DFT results

With DFT-PBE, we obtain for Ca2Mn2NiSb4 (space group P4mm) a magnetic moment per atom of 0.00 μ_B/atom.
Calculations on P3O4F5 (space group Cm) with r²SCAN+D4 yield a magnetic moment per atom of 0.00 μ_B/atom.
With DFT (r2SCAN), we obtain for MgRuRhH5 (space group P4mm) a magnetic moment per atom of 0.00 μ_B/atom.
Calculations on Lu5Au2Te2 (space group Cmce) with r²SCAN+rVV10 yield a magnetic moment per atom of 0.00 μ_B/atom.
With r²SCAN+rVV10, we obtain for MgMn2Te3 (space group P6_3/mcm) a magnetic moment per atom of 0.00 μ_B/atom.
Calculations on Cs2GdMn(CN)6 (space group Fm-3m) with DFT (r2SCAN) yield a magnetic moment per atom of 0.44 μ_B/atom.
Calculations on Cr3MnB2 (space group Fmm2) with DFT (r2SCAN) yield a magnetic moment per atom of 0.25 μ_B/atom.
With DFT (r2SCAN), we obtain for NaRhPb4 (space group I4/mcm) a magnetic moment per atom of 0.00 μ_B/atom.